Calculated properties

| Formula | Symmetry | System | Method | Remark | Shortest Co–neighbor distance in the first coordination shell [Å] | ε_zz (z normal to the (0001) plane) [%] |
|---|---|---|---|---|---|---|
| Co2CuAl2 | R-3m | -2.4% biaxial strain in the (0001) plane | PBE | doubtful | 2.464 | 1.616 |